Simulation summary

formula, symmetry, system, method, remark, result
Cu1 Mg3 Y2, #166, "Lu_{Y}, 1 out of 8", DFT (PBEsol), -, density of states within about 0.4 eV of the Fermi energy 0.941 states/eV per atom
gamma-trititanium pentoxide, #15, "Ca_{Ti} (site 2 of 2), 1 out of 12", DFT (PBEsol), -, density of states within about 0.4 eV of the Fermi energy 0.634 states/eV per atom
Ge1 Ni8, #139, "Fe_{Ni} (next to 1 Ge and 11 Ni), 1 out of 24", DFT (r2SCAN), -, density of states within about 0.4 eV of the Fermi energy 0.992 states/eV per atom; spin polarization P close to the Fermi level -56.88 %; total spin magnetic moment of the cell 14.08 μ_B; maximum local spin moment 3.100 μ_B
C1 Ge2 Si2, #44, "Al_{Si} (site 1 of 4), 1 out of 20", DFT (PBEsol), doubtful: it relaxed to a cell whose proportions differ from the given one's by over 8%, density of states within about 0.4 eV of the Fermi energy 0.139 states/eV per atom
Ag1 Au4 Cu2 Sn5, #156, "Ga_{Au} (site 2 of 4), 1 out of 12", HISS, -, density of states within about 0.4 eV of the Fermi energy 0.312 states/eV per atom
As2 Ba1 Pt2, #139, "neutral As_{Pt} (4-fold site), supercell size: 30 atoms", TASK, -, density of states within about 0.4 eV of the Fermi energy 0.315 states/eV per atom
Al4 Cu1 La2 Pd3, #115, "Ni_{Pd} (4-fold site), 1 out of 12", DFT (PBEsol), -, density of states within about 0.4 eV of the Fermi energy 0.721 states/eV per atom
Pd1 Pt2, #139, -, DFT (r2SCAN), -, density of states within about 0.4 eV of the Fermi energy 1.503 states/eV per atom